According to r2SCANh, Ba3N2(CN2)2 [C2/m] has a maximum local magnetic moment of 0.33 Bohr magnetons, a saturation magnetisation μ_0M_s of 0.00 T and an E(lowest non-FM order) − E(FM) of -27 meV per magnetic atom.
At the hybrid DFT (HSE06) level, CsHg₂Br₅ [I4/mcm] shows a calculated E_g of 2.95 eV.
At the r2SCAN+U level, KVO2 [I-42d] shows a maximum local magnetic moment of 1.48 Bohr magnetons, a saturation magnetisation μ_0M_s of 0.37 T and an E(lowest non-FM order) − E(FM) of 12 meV per magnetic atom.
According to DFT (PBE), B4C [Cm] has an elastic shear modulus of 199 GPa and a tensile modulus of 466 GPa. In experiments on B4C (R-3m), the shear modulus is 190 GPa (300 K) and the Young's modulus is 448 GPa (ceramic, hot pressed).
According to r2SCAN+U+rVV10, CoTcO₄ [Cmmm] has a maximum local magnetic moment of 2.49 Bohr magnetons and an abs((N_↑ − N_↓)/(N_↑ + N_↓)) at E_F of 100 %.
At the r2SCAN+U+rVV10 level, CrVSCl3 [C2/c] shows a formation energy ΔE_cp relative to the most competing phases of 140 meV/atom.
According to DFT (PBE), BaB₆ [Pm3̄m] has an elastic shear modulus of 130.5 GPa and a tensile modulus of 301 GPa. When it is measured, the Young's modulus is 385 GPa (298 K).
According to DFT (r2SCAN), LaPdZn [P6̄2m] has a magnetization M of 0.00 Bohr magnetons per atom.
According to DFT (r2SCAN), Ba3IBr2F3 [P4/nmm] has a magnetization M of 0.00 Bohr magnetons per atom.
At the hybrid DFT (HSE06) level, Tl2MgSnS4 [I-42m] shows a calculated E_g of 1.36 eV.
According to hybrid DFT (HSE06), Y₂ZrO₄S [R3̄m] has a calculated E_g of 4.64 eV.
According to DFT (r2SCAN), Mn₂Rh₄AlSi [I4₁/amd] has an average volume per atom of 13.3 Å³/atom.
According to derived from the RPA on formation and cohesion (on PBEsol's orbitals), Na4Si5N8 [C2] has a ΔE_f per N atom (RPA) of -2.02 eV.
According to DFT (r2SCAN), InSiSe₃ [C2/m] has a high-frequency dielectric constant ε_∞ (r2SCAN) of 7.50.
According to diffusion Monte Carlo on cohesion (with LDA's fixed nodes), ZrSe₂S [P2₁/m] has a cohesive energy E_coh from diffusion quantum Monte Carlo of 4.75 eV per atom.
According to DFT (r2SCAN), TaVC2 [I41/amd] has an average volume per atom of 10.2 Å³/atom.